Task: estimate the r2SCAN-D4//ωB97X-D3(BJ) result for the reactant complex of the gas-phase abstraction Cu(P(CH3)3)(acac) + Cl → Cu(P(CH2)(CH3)2)(acac) + HCl (doublet; acac: acetylacetonate) (remark: not checked against measurements).
Answer: enthalpy at 298 K with respect to the infinitely separated reactants -251.7 kJ mol⁻¹

Q: What does r2SCAN on r2SCAN+rVV10 geometries give for HfS2, P-3m1 phase, with 11.1% of Hf replaced by Re (1.7 × 10^21 cm^-3) (bulk layered host at its undoped r2SCAN+rVV10 lattice constants, regularly spaced neutral dopants, without spin-orbit effects) (remark: not checked against measurements)?
A: The dopant-induced energy shift of the lowest level arising from conduction-band-edge splitting in the majority-spin channel is -1.767 eV, the spectral weight of the lowest-energy component of the split conduction band edge Ec for majority-spin electrons is 10 %, the shift ΔE of the second-lowest CBM-derived majority-spin level upon doping is -1.710 eV, the w2 of the split conduction band minimum (majority spin) is 10 %, the change on doping of the energy of the third-lowest level split off the conduction band edge, majority-spin channel is 0.201 eV and the spectral weight of the third-lowest component of the split conduction band edge, spin majority is 73 %.

Task: estimate the r2SCAN+rVV10 result for the band of the Hf-O stretch of OH bonded to Hf (mixed with the bend of OH bonded to Hf; the lower in wavenumber of 2 such; 2 modes per cell) at the reacting site before the step Hf-O-H* + ZrCl4 → Hf-O-ZrCl3* + HCl (earlier: HfCl4 binds at O-H and loses Cl as HCl, then H2O replaces the grafted group's Cl with OH, releasing HCl (three times)) on OH-terminated α-cristobalite SiO2(101) with 4.9 single Si-OH groups per nm² (1.6 nm² surface cell) (remark: not checked against measurements).
Answer: surface-normal component of the infrared intensity per cell 13 km/mol

Task: estimate the r2SCAN meta-GGA result for a Ga atom (bonded to 4 O; 3.91 Å from the defect) at interstitial H (charge -1; as H on metal; nearest metals Ga at 1.7 Å, Zn at 1.8 Å, Ga at 2.8 Å, Ga at 3.0 Å and Ga at 3.1 Å) in a-In–Ga–Zn–O with cation ratio In:Ga:Zn = 1:4:1 (remark: not checked against measurements; a learned potential made the glass; usually not the lowest form at this charge; without the cell's charged background, about 0.2 eV higher per unit of positive charge; with the core hole its sign may differ).
Answer: ΔEB(Ga 1s, initial state) with respect to the pristine-film Ga average -0.15 eV and ΔEB(Ga 1s, initial state) with respect to the same site in the defect-free cell -0.40 eV